Calculated properties

We ran r²SCAN on Ag₆Al (R3̄) and found that its a is 7.633 Å, its c is 7.059 Å, its ρ is 9.430 g/cm³, its ⟨d_NN⟩ is 2.822 Å and its average distance from Ag to its 12 nearest neighbors is 2.887 Å.